rock-salt tin monotelluride, neutral tin on the tellurium site (Sn_Te), 32-atom cell; PBE0 (remark: doubtful); net spin moment of the cell: 2 μB
ordered Ge₁.₅Si₁.₅N₄ (R-3m, No. 166), substitutional indium impurity at the germanium site (In_Ge) (6-fold site), 1 in 6; PBEsol; net spin moment of the cell: 0.997 μB; largest spin moment on one atom: 0.098 μB
SnGe2N4 (Cc), Fe substituting for Ge (site 2 of 2), 25% Fe; PBEsol; net spin moment of the cell: 4 μB; largest spin moment on one atom: 3.106 μB
YTaO4 (P21), neutral Y vacancy, 24-atom cell; PBE; net spin moment of the cell: 1 μB; largest spin moment on one atom: 0.355 μB
CuCrS₂ (copper chromium disulfide) (R3m, No. 160), neutral sulfur on the copper site (S_Cu), under +3% of biaxial strain in the (0001) plane, 28-atom cell; r2SCAN; net spin moment of the cell: 20 μB; largest spin moment on one atom: 3.050 μB
ordered PbSe₀.₂₅Te₀.₇₅ (P4/mmm, No. 123), substitutional antimony impurity at the tellurium site (Sb_Te) (site 2 of 2), 8.33% Sb; PBEsol (remark: doubtful); net spin moment of the cell: 0.451 μB; largest spin moment on one atom: 0.049 μB
ordered GaTe₀.₅Se₀.₅ (P3m1, No. 156), neutral gallium on the tellurium site (Ga_Te) (site 1 of 2), 32-atom cell; PBE+D3(BJ) (remark: doubtful: the moment doesn't fit the electron count, so bands are partly filled on this k-mesh); net spin moment of the cell: 0.556 μB; largest spin moment on one atom: 0.079 μB
Mo2SSe3 (P3m1), Sb substituting for Se (site 2 of 3), 1 in 12; PBE+D3(BJ) (remark: doubtful); net spin moment of the cell: 0.269 μB; largest spin moment on one atom: 0.041 μB
TiSiC₂ (P3m1, No. 156), neutral silicon vacancy (V_Si) (site 3 of 4), 48-atom cell; PBEsol (remark: doubtful: the moment doesn't fit the electron count, so bands are partly filled on this k-mesh); net spin moment of the cell: 1.21 μB; largest spin moment on one atom: 0.124 μB
ordered W₀.₅Mo₀.₅O₃ (P4/nmm, No. 129), substitutional nitrogen impurity at the oxygen site (N_O) (next to 1 Mo), 1 in 24; PBEsol (remark: doubtful: the moment doesn't fit the electron count, so bands are partly filled on this k-mesh); net spin moment of the cell: 0.777 μB; largest spin moment on one atom: 0.159 μB
Zn2HfO4 (I41/amd), P substituting for O, 1 in 16; PW91 (remark: doubtful); net spin moment of the cell: 0.333 μB; largest spin moment on one atom: 0.080 μB
ZrSiC₂ (P6₃mc, No. 186), neutral carbon vacancy (V_C) (3-fold site), 32-atom cell; HSE06 (remark: doubtful); net spin moment of the cell: 0.500 μB; largest spin moment on one atom: 0.054 μB